We ran hybrid DFT (HSE06) on AsGa$_{5}$InNP$_{4}$ (#146) and found that its electron effective mass is 0.11 m0. When the barium oxide Ba$_{4}$O$_{3}$ (#215) is calculated with mBEEF, the electron effective mass is 0.40 m0. We ran optB88-vdW+U on the barium hafnium vanadium oxide BaHfV$_{2}$O$_{8}$ (#164) and found that its electron effective mass is 1.22 m0. We ran hybrid DFT (HSE06) on calcium indium oxide (#227) and found that its electron effective mass is 0.32 m0. When Cs$_{4}$S$_{4}$SeTe (#8) is calculated with r2SCAN+D3(BJ)-ATM, the electron effective mass is 0.61 m0. We ran DFT (r2SCAN) on the lanthanum aluminum silver sulfide LaAl$_{4}$AgS$_{8}$ (#160) and found that its electron effective mass is 0.38 m0. We ran optPBE-vdW on Al$_{3}$As$_{2}$GaPSb (#8) and found that its electron effective mass is 0.11 m0. We ran DFT (r2SCAN) on Ca2CdSbBi (Cmc21) and found that its electron effective mass is 0.30 m0. When orthorhombic Mg₄SSeTe₂ (Amm2, no. 38) is calculated with DFT (r2SCAN), the electron effective mass is 0.27 m0. We ran DFT (r2SCAN) on the strontium thorium silver sulfide Sr$_{2}$ThAg$_{2}$S$_{5}$ (#12) and found that its electron effective mass is 0.60 m0. When dicalcium diphosphate (#12) is calculated with DFT-PBEsol, the electron effective mass is 0.51 m0. We ran r2SCAN+D3(BJ) on Br$_{2}$I$_{2}$Sn (#15) and found that its electron effective mass is 0.93 m0.